First-principles data

At the RPBE on rescaled r²SCAN geometries level, an additional N atom in a-TiSi (mean over cells, without zero-point energy) (remark: not checked against measurements; for H in metallic glasses such barriers are mostly above the measured ones; a learned potential made the glass) shows an activation energy of permeation (per atom, from N2 gas) of 0.54 eV.

At the PBEsol on rescaled r²SCAN geometries level, an additional O atom in a-Ir$_{45}$Ta$_{55}$ (mean over cells, without zero-point energy) (remark: not checked against measurements; for H in metallic glasses such barriers are mostly above the measured ones; a learned potential made the glass) shows an activation energy of permeation (per atom, from triplet O2 gas) of -1.54 eV.

At the r2SCAN meta-GGA level, an additional O atom in a-WSi$_2$ (mean over cells, without zero-point energy) (remark: not checked against measurements; for H in metallic glasses such barriers are mostly above the measured ones; a learned potential made the glass) shows an activation energy of permeation (per atom, from triplet O2 gas) of -0.57 eV.

At the r2SCAN meta-GGA level, an additional C atom in a-Ti$_{42}$Si$_8$N$_{50}$ (in one cell, at the highest saddle of the easiest endless path, with nearby atoms N 1.33, Ti 2.09, Ti 2.15, Ti 2.22 Å away, without zero-point energy) (remark: not checked against measurements; for H in metallic glasses such barriers are mostly above the measured ones; a learned potential made the glass) shows an activation energy of permeation (per atom, from diamond) of 2.94 eV.

At the PBEsol on rescaled r²SCAN geometries level, an additional H atom in a-Ti$_{60}$Ni$_{40}$ (mean over cells, without zero-point energy) (remark: the same calculation in r2SCAN missed its lab check on diffusion barriers; for H in metallic glasses such barriers are mostly above the measured ones; a learned potential made the glass) shows an activation energy of permeation (per atom, from H2 gas) of -0.27 eV and an activation energy of diffusion of 0.62 eV.

According to RPBE on rescaled r²SCAN geometries, an extra O atom in amorphous Ta75Si25 (mean over cells, without zero-point energy) (remark: not checked against measurements; for H in metallic glasses such barriers are mostly above the measured ones; a learned potential made the glass) has an activation energy of permeation (per atom, from triplet O2 gas) of -1.51 eV.

According to r2SCAN meta-GGA, an additional H atom in a-TaN (mean over cells, without zero-point energy) (remark: not checked against measurements; for H in metallic glasses such barriers are mostly above the measured ones; a learned potential made the glass) has an activation energy of permeation (per atom, from H2 gas) of 0.92 eV and an activation energy of diffusion of 1.30 eV.

At the PBEsol on rescaled r²SCAN geometries level, an additional Cl atom in a-Ti$_{42}$Si$_8$N$_{50}$ (mean over cells, without zero-point energy) (remark: not checked against measurements; the glass itself settled at a saddle, which makes this unsure; for H in metallic glasses such barriers are mostly above the measured ones; a learned potential made the glass) shows an activation energy of permeation (per atom, from Cl2 gas) of 1.73 eV.

According to r2SCAN meta-GGA, an extra N atom in amorphous TaN (mean over cells, without zero-point energy) (remark: not checked against measurements; exchange with the host's own atoms wasn't searched, and may be easier; for H in metallic glasses such barriers are mostly above the measured ones; a learned potential made the glass) has an activation energy of permeation (per atom, from N2 gas) of 1.25 eV.

At the r2SCAN meta-GGA level, an additional H atom in a-Ir$_{45}$Ta$_{55}$ (mean over cells, without zero-point energy) (remark: this method missed its lab check on diffusion barriers; for H in metallic glasses such barriers are mostly above the measured ones; a learned potential made the glass) shows an activation energy of permeation (per atom, from H2 gas) of 0.53 eV and an activation energy of diffusion of 0.96 eV.

At the RPBE on rescaled r²SCAN geometries level, an additional N atom in a-Ti$_{42}$Si$_8$N$_{50}$ (in one cell, at the highest saddle of the easiest endless path, with nearby atoms N 1.39, Ti 2.02, Ti 2.02, Ti 2.13, Ti 2.17 Å away, without zero-point energy) (remark: not checked against measurements; exchange with the host's own atoms wasn't searched, and may be easier; for H in metallic glasses such barriers are mostly above the measured ones; a learned potential made the glass) shows an activation energy of permeation (per atom, from N2 gas) of 1.67 eV.

At the RPBE on rescaled r²SCAN geometries level, an extra F atom in amorphous MoN (in one cell, at the highest saddle of the easiest endless path, with nearby atoms Mo 2.06, Mo 2.07, Mo 2.14, N 2.21, N 2.23, N 2.33, Mo 2.51 Å away, without zero-point energy) (remark: not checked against measurements; for H in metallic glasses such barriers are mostly above the measured ones; a learned potential made the glass) shows an activation energy of permeation (per atom, from F2 gas) of 0.20 eV.

According to PBEsol on rescaled r²SCAN geometries, an extra N atom in amorphous Ti37Al27C36 (in one cell, at the highest saddle of the easiest endless path, with nearby atoms Al 1.81, Al 1.85, Al 1.93, Ti 2.41 Å away, without zero-point energy) (remark: not checked against measurements; for H in metallic glasses such barriers are mostly above the measured ones; a learned potential made the glass) has an activation energy of permeation (per atom, from N2 gas) of -0.59 eV and an activation energy of diffusion of 1.12 eV.

At the RPBE on rescaled r²SCAN geometries level, an additional H atom in a-MoN (in one cell, at the highest saddle of the easiest endless path, with nearby atoms Mo 1.70, Mo 1.76, Mo 1.78, N 1.92 Å away, without zero-point energy) (remark: not checked against measurements; for H in metallic glasses such barriers are mostly above the measured ones; a learned potential made the glass) shows an activation energy of permeation (per atom, from H2 gas) of 1.30 eV and an activation energy of diffusion of 1.37 eV.

According to RPBE on rescaled r²SCAN geometries, an additional B atom in a-Ta$_2$N (mean over cells, without zero-point energy) (remark: not checked against measurements; an unconverged hop may be higher; for H in metallic glasses such barriers are mostly above the measured ones; a learned potential made the glass) has an activation energy of permeation (per atom, from α-rhombohedral B) of 1.58 eV and an activation energy of diffusion of 2.95 eV.

At the r2SCAN meta-GGA level, an additional F atom in a-Ta$_{36}$Si$_{14}$N$_{50}$ (in one cell, at the highest saddle of the easiest endless path, with nearby atoms Si 1.88, Ta 2.07, Si 2.16 Å away, without zero-point energy) (remark: not checked against measurements; for H in metallic glasses such barriers are mostly above the measured ones; a learned potential made the glass) shows an activation energy of permeation (per atom, from F2 gas) of -1.59 eV and an activation energy of diffusion of 2.65 eV.

At the r2SCAN meta-GGA level, an additional N atom in a-Ta$_2$N (in one cell, at the highest saddle of the easiest endless path, with nearby atoms Ta 2.00, Ta 2.03, Ta 2.18, Ta 2.22, Ta 2.54 Å away, without zero-point energy) (remark: not checked against measurements; exchange with the host's own atoms wasn't searched, and may be easier; for H in metallic glasses such barriers are mostly above the measured ones; a learned potential made the glass) shows an activation energy of permeation (per atom, from N2 gas) of -0.52 eV and an activation energy of diffusion of 2.15 eV.

According to RPBE on rescaled r²SCAN geometries, an additional F atom in a-Ta$_2$N (in one cell, at the highest saddle of the easiest endless path, with nearby atoms Ta 2.03, Ta 2.08, Ta 2.27, N 2.31 Å away, without zero-point energy) (remark: not checked against measurements; a cell of the glass isn't fully settled; for H in metallic glasses such barriers are mostly above the measured ones; a learned potential made the glass) has an activation energy of permeation (per atom, from F2 gas) of -0.55 eV.

At the r2SCAN meta-GGA level, an additional O atom in a-W$_4$N (in one cell, at the highest saddle of the easiest endless path, with nearby atoms W 2.00, W 2.00, W 2.10, W 2.11 Å away, without zero-point energy) (remark: not checked against measurements; for H in metallic glasses such barriers are mostly above the measured ones; a learned potential made the glass) shows an activation energy of permeation (per atom, from triplet O2 gas) of -0.84 eV.

According to RPBE on rescaled r²SCAN geometries, an additional Cl atom in a-Ti$_{37}$Al$_{27}$C$_{36}$ (mean over cells, without zero-point energy) (remark: not checked against measurements; for H in metallic glasses such barriers are mostly above the measured ones; a learned potential made the glass) has an activation energy of permeation (per atom, from Cl2 gas) of 2.05 eV.

According to RPBE on rescaled r²SCAN geometries, an additional H atom in a-Ni$_{50}$Zr$_{50}$ (mean over cells, without zero-point energy) (remark: the same calculation in r2SCAN missed its lab check on diffusion barriers; for H in metallic glasses such barriers are mostly above the measured ones; a learned potential made the glass) has an activation energy of permeation (per atom, from H2 gas) of 0.00 eV.

According to r2SCAN meta-GGA, an extra N atom in amorphous WN (in one cell, at the highest saddle of the easiest endless path, with nearby atoms W 1.95, W 2.01, W 2.08, N 2.16, W 2.26 Å away, without zero-point energy) (remark: not checked against measurements; a saddle's energy may be too low, if the glass itself settled; one hop may have a higher saddle; exchange with the host's own atoms wasn't searched, and may be easier; for H in metallic glasses such barriers are mostly above the measured ones; a learned potential made the glass) has an activation energy of permeation (per atom, from N2 gas) of 2.29 eV and an activation energy of diffusion of 2.84 eV.

At the RPBE on rescaled r²SCAN geometries level, an additional O atom in a-W$_{36}$Si$_{14}$N$_{50}$ (in one cell, at the highest saddle of the easiest endless path, with nearby atoms W 2.01, W 2.03, W 2.06, Si 2.11, N 2.23 Å away, without zero-point energy) (remark: not checked against measurements; for H in metallic glasses such barriers are mostly above the measured ones; a learned potential made the glass) shows an activation energy of permeation (per atom, from triplet O2 gas) of -0.21 eV and an activation energy of diffusion of 3.39 eV.

At the PBEsol on rescaled r²SCAN geometries level, an additional N atom in a-W$_2$N (in one cell, at the highest saddle of the easiest endless path, with nearby atoms W 1.91, W 1.92, W 2.00 Å away, without zero-point energy) (remark: not checked against measurements; the glass itself settled at a saddle, which makes this unsure; exchange with the host's own atoms wasn't searched, and may be easier; for H in metallic glasses such barriers are mostly above the measured ones; a learned potential made the glass) shows an activation energy of permeation (per atom, from N2 gas) of 1.70 eV.